Calculated properties

Formula	System	Theory	Remark	Bader charge on the attacked Ca atom [e]	Partial charge (Bader) on the leaving O [e]	QTAIM charge of the molecule's attacking H atom [e]	Bader charge of the transferred hydrogen [e]
CaMgSi2O6 glass	reaction Ca-O + H2 → Ca-H + H-O of one molecule with one Ca-O bond, at one 2.24 Å bond picked for a low transition state, with the attacked Ca bonded to 5 O, and the leaving O to 1 Si, 1 Mg and 1 Ca at angles of 99° and 107° to the bond, with the molecule beside it, before it reacts	r2SCAN+rVV10	a learned potential made the glass; other bonds change too	1.61	-1.60	-0.07	0.05